First-principles data

Crystal	Space group	Method	Average volume per atom [Å^3/atom]
BaWF6	C2/m	r2SCAN+U	15.1
VLi2O2F	C2/m, No. 12	r2SCAN+U	8.7